Calculated properties

- KNb₀.₅Ta₀.₅O₃/YLuO₃ on a (001) NdScO₃ substrate: a dielectric-dependent hybrid + SOC valence-band edge of KNb0.5Ta0.5O3 above that of YLuO3 -0.282 eV, calculated energy gap of KNb0.5Ta0.5O3 3.246 eV, calculated energy gap of YLuO₃ 6.363 eV